DFT results

crystal  symmetry  method  remark  energy of mixing from InOF and LuOF in the P21/c structure [meV/atom]
triclinic LuIn$_{3}$O$_{4}$F$_{4}$  P1  HSE06 hybrid DFT  doubtful: it includes the strain energy of another functional's geometry  10.19